DFT results

At the r²SCAN level, NbCrCo in Amm2, No. 38 shows an orbital-resolved DOS at E_F for Nb 4d (eV⁻¹ per Nb atom) of 0.87, an orbital-resolved DOS at E_F for Cr 3d (eV⁻¹ per Cr atom) of 0.80 and an orbital-resolved DOS at E_F for Co 3d (eV⁻¹ per Co atom) of 0.82.